compound; space group; theory; result
monoclinic TaNb2Se4S2; Cm, #8; r2SCAN+rVV10; ΔEf -1.06 eV/atom
hexagonal LuCuSn; P6_3mc, #186; r2SCAN; ΔEf -0.60 eV/atom
monoclinic C17H15ClO2; P2_1, #4; r2SCAN+rVV10 shifted to the HSE06 gap; "refractive index for 589 nm light polarised at an angle of 7° to the a-axis 1.68; RI at 589 nm (along b) 1.87; refractive index at 589 nm for light polarized nearly perpendicular to the ab plane 2.66"
rhombohedral manganese; R3c, #161; r2SCAN; ρλ along the worst axis 51.7 ×10⁻¹⁶ Ω m²
orthorhombic LaSbTe; Pnma, #62; r2SCAN+rVV10; "stiffness coefficient c11 94.6 GPa; stiffness coefficient c12 31.8 GPa; stiffness coefficient c13 28.2 GPa; stiffness coefficient c22 108 GPa; stiffness coefficient c23 44.5 GPa; stiffness coefficient c33 95.3 GPa"
hexagonal Ba3Cu2Zn4; P-6m2, #187; r2SCAN; "reflectivity at 450 nm 54 %; reflectivity at 550 nm 63 %; reflectivity at 633 nm 69 %; reflectivity at 650 nm 70 %"
monoclinic Sr2Cu(SeO3)2Cl2; P2_1/c, #14; r2SCAN+U; "mean atoms-in-molecules (AIM) charge on Sr 1.68 e; mean atoms-in-molecules (AIM) charge on Cu 1.26 e; mean atoms-in-molecules (AIM) charge on Se 2.03 e; mean atoms-in-molecules (AIM) charge on Cl -0.79 e; mean atoms-in-molecules (AIM) charge on O -1.19 e"
monoclinic Rb2Cd2SeS2; C2/m, #12; r2SCAN+rVV10; "shortest Cd–Se bond length 2.57 Å; shortest Cd–S bond length 2.58 Å; shortest Rb–Se bond length 3.34 Å"
Pd13Cu2; P-1; r2SCAN; "stiffness coefficient c45 21.2 GPa; stiffness coefficient c46 -0.1 GPa; stiffness coefficient c56 0.6 GPa"
trigonal La2AgIn3; P3m1, #156; r2SCAN; ρλ along the worst axis 242 ×10⁻¹⁶ Ω m²
monoclinic Mn2PdCl8; C2/m, #12; HSE06; magnitude of the largest Mn magnetic moment within atomic spheres 3.68 μ_B
orthorhombic Rb3Na4Au4; Immm, #71; r2SCAN; "reflectivity at 450 nm 24 %; reflectivity at 550 nm 32 %; reflectivity at 633 nm 34 %; reflectivity at 650 nm 36 %"
triclinic Nd2As4O9; P-1, #2; r2SCAN; "shear elastic modulus 25.6 GPa; E 61.9 GPa; transverse contraction ratio 0.21; crystallographic density Dx 5.10 g/cm³; incompressibility K 27.7 GPa; universal elastic anisotropy (AU) 2.5"
rhombohedral La3BiS6; R-3, #148; r2SCAN+rVV10; splitting of the top two valence bands 0.28 eV
Ag2SbAsTe4; P2/m; r2SCAN+rVV10; "bandwidth of hyperbolic dispersion 0.00 eV; average interband ε₂ between 800 and 2500 nm 29"
triclinic CrSiF6; P-1, #2; r2SCAN+U; "spin splitting between the valence band edges 4.38 eV; onset of opposite-spin states above the bottom of the conduction band 2.13 eV"
orthorhombic TeOF2; Pca2_1, #29; r2SCAN+rVV10; "2p-projected electron count per F site in the occupied bands 5.6; occupied F 2p band centre relative to the VBM -3.55 eV"
monoclinic Pd4Pt5Zn2; C2/m, #12; r2SCAN; "⟨V_Bader⟩(Pd) 14.6 Å^3; ⟨V_Bader⟩(Pt) 16.6 Å^3; ⟨V_Bader⟩(Zn) 10.6 Å^3"
monoclinic TiPt; P2_1/m, #11; r2SCAN; "3d-projected electron count per Ti site in the occupied bands 2.9; barycentre of the filled part of the Ti 3d band referenced to the Fermi energy -2.24 eV; 5d-projected electron count per Pt site in the occupied bands 8.9; barycentre of the filled part of the Pt 5d band referenced to the Fermi energy -4.17 eV"
monoclinic AcCoSbO6; C2, #5; r2SCAN+U; "Néel transition temperature 2.2 K; mean-field critical temperature 2.9 K; Curie–Weiss θ -2.0 K; magnon bandwidth W 1.8 meV; maximum magnon velocity 1.0 km s⁻¹; smallest spin wave velocity 0.51 km s⁻¹"
monoclinic FeHC5O4; C2/m, #12; r2SCAN; "3d-projected electron count per Fe site in the occupied bands 6.1; barycentre of the filled part of the Fe 3d band referenced to the Fermi energy -3.58 eV; 1s-projected electron count per H site in the occupied bands 0.6; barycentre of the filled part of the H 1s band referenced to the Fermi energy -7.47 eV; 2p-projected electron count per C site in the occupied bands 2.2; barycentre of the filled part of the C 2p band referenced to the Fermi energy -7.06 eV"
tetragonal SrHfRh2; P4/mmm, #123; r2SCAN; cell volume per atom 19.9 Å3/atom
rhombohedral ordered SnAs0.5P0.5; R-3m, #166; r2SCAN; "ε2 at 0.5 eV excluding the intraband (Drude) term 6.7; ε2 at 0.75 eV excluding the intraband (Drude) term 1.8; ε2 at 1 eV excluding the intraband (Drude) term 1.1; ε2 at 1.25 eV excluding the intraband (Drude) term 2.4; ε2 at 1.5 eV excluding the intraband (Drude) term 9.5; ε2 at 2 eV excluding the intraband (Drude) term 49"
BaNb2O6; C2/m; r2SCAN; "mh* (3° from c*) 0.96 m_0; effective mass of holes at 3° to the a-axis 2.8 m_0; effective hole mass parallel to b 6.2 m_0"